We ran LAK ΔSCF on r²SCAN geometries on an O atom (of a hydroxyl; neighbours Ga at 1.92 Å (which has 5 O), Zn at 2.07 Å (4 O), In at 2.52 Å (5 O); H at 0.992 Å; 0.99 Å from the defect) at interstitial H (charge +1; as a hydroxyl; nearest metals Zn at 2.3 Å, Ga at 2.4 Å, Zn at 2.7 Å, In at 2.8 Å and Ga at 2.9 Å) in a-InGaZnO (In:Ga:Zn = 3:1:2) (remark: a learned potential made the glass; without the cell's charged background, about 0.2 eV higher per unit of positive charge) and found that its E_B(O 1s) − ⟨E_B(O 1s, defect-free film)⟩ is 1.60 eV.

We ran r²SCAN-D4/SMD//B3LYP-D4 on the aqueous MoO2(OH)-OMoO2OH + H3PO4 reaction (Mo–O cleavage, MoO3 cluster model) (3 further explicit waters, etchant at 1 mol/L, a path on which the metal first binds the new group) (remark: this method missed its lab check; includes the metal's uptake of water; the metal may hold too few waters; forms with a further bridge, which can be much lower, were left out) and found that its G(reactant complex) − G(separated reactants) at 25 °C is -17.7 kJ/mol, its G_rel of the 1st TS (forming Mo–O bond, 25 °C, zero at separated reactants) is -1.6 kJ/mol, its Gibbs free energy of the intermediate (bond intact, new non-water ligand on the metal) relative to the separated reactants at 25 °C is -3.6 kJ/mol, its Gibbs free energy change ΔG on going from the separated reactants to the second TS (Mo–O scission) at 25 °C is 8.5 kJ/mol and its Gibbs free energy of the product complex relative to the separated reactants at 25 °C is -1.9 kJ/mol.

When a surface Hf atom (bonded to 6 O, and to N of the adsorbate; 1.5 Å below the adsorbate-free surface's top heavy atom) beside the adsorbed product of the step O-H* + O-Hf(NEt2)3* → (O)2Hf(NEt2)2* + HNEt2 (earlier: Hf(NEt2)4 binds at O-H and loses NEt2 as HNEt2) on surface-hydroxylated m-HfO2(-111) (2.3 OH_t and 2.3 OH_br per nm²) (coverage 0.76 per nm²) is calculated with PBEsol ΔSCF on r²SCAN+rVV10 geometries (remark: its lab check passed, but had no case like this; the product may have lower forms; less sure for a transition metal in a compound), the ΔBE(Hf 4f7/2) vs. the substrate peak is -0.16 eV.

When the AlCl4 adsorbate on the Al/Rh-terminated RhAl(110) facet is calculated with rev-vdW-DF2 (remark: this method missed its lab check; some starts fell apart, so it may be short-lived), the formation energy referenced to solid Al and gas-phase HCl and H2 is -5.80 eV.

We ran transition-state theory on optB88-vdW//r²SCAN+rVV10 on the reaction N-H* + Ru(EtCp)(dmpd) → N-Ru(EtCp)* + Hdmpd (Ru(EtCp)(dmpd) = (2,4-dimethylpentadienyl)(ethylcyclopentadienyl)ruthenium) at a full inhibitor layer of acetic acid (bound by AcOH + NH2* → C2H3O2* + NH3; 4.3 per nm²) on a-Si3N4 surface bearing 4.3 NH2 groups and 4.3 NH groups per nm² (1.16 nm² cell, gas at 10 Pa) (remark: not checked against measurements; its edge-sharing tetrahedra may be unusually reactive; one patch of a glass that a learned potential made; the slab has a lower form; with estimated vibrations) and found that its Arrhenius desorption energy E_des of the gaseous product, T = 250 °C is 1.00 eV and its lg(k_des/s⁻¹) for gaseous product desorption, T = 250 °C is 10.4.

When a freestanding (011)-oriented ZrO2 thin film 6 cation layers thick, cut from the ferroelectric orthorhombic Pca2_1 phase (polar axis c, with 1 × (OH⁻ added on the positive face and H⁺ added on the negative face) per 38 Å² cell) is calculated with PBEsol on r²SCAN+rVV10 geometries (remark: not checked against measurements; sensitive to the arrangement of H), the vacuum level step across the film (positive-polarization side minus negative-polarization side) is 0.89 eV.

When the (375) face of titanium(III) nitride (Fm-3m, #225) (unreconstructed, vicinal to N-ended (111), second lowest-energy edge termination in PBEsol at midway chemical potentials, whose least coordinated atom is N with 2 neighbours, stoichiometric) is calculated with LDA on rescaled PBEsol geometries (remark: not checked against measurements; may include a rearrangement that the flat terrace's cell can't make), the E_surf (chemical potentials midway between the pure elements' limits) is 4.41 J/m^2.

When the reaction [CH3O3S]* + Ru(EtCp)2 → EtCp* + [CH3O3S]Ru(EtCp)* (Ru(EtCp)2 = bis(ethylcyclopentadienyl)ruthenium) at a full inhibitor layer of methanesulfonic acid (bound by MeSO3H → CH3SO3* + ½ H2; 5.7 per nm²) on bare Ru(0001) (1.57 nm² cell) is calculated with r²SCAN+rVV10 (remark: not checked against measurements; a surface atom is drawn up, over an unknown barrier; an inhibitor lifts off the surface, over an unknown barrier; from a constrained structure, not a true saddle; includes a rearrangement of the surface), the energy of the transition state with respect to the separated reactants is 7.21 eV and the ΔE‡ (from the adsorbed state) is 8.05 eV.